DFT results

With DFT-r2SCAN, we obtain for the Zr2NiP (10-1) surface (#11) (2 Zr termination above NiP) an out-of-plane displacement of outer zirconium atoms (positive away from the slab centre) of -0.13 Å.

With DFT-r2SCAN, we obtain for the SrCr2As2 (001) surface (#139) (half a layer of Sr termination above As) an out-of-plane displacement of outer strontium atoms (positive away from the slab centre) of -0.50 Å.

With DFT-r2SCAN, we obtain for the Ba3LaInO6 (10-11) surface (#167) (half a layer of BaLa termination above O) an out-of-plane displacement of outer lanthanum atoms (positive away from the slab centre) of 0.36 Å and an out-of-plane displacement of outer barium atoms (positive away from the slab centre) of -0.06 Å.

With DFT-r2SCAN, we obtain for the (10-11) surface of LaCuO3 (R-3c) (ending in half a plane of LaO over O) an out-of-plane displacement of outer lanthanum atoms (positive away from the slab centre) of -0.12 Å and an out-of-plane displacement of outer oxygen atoms (positive away from the slab centre) of -0.18 Å.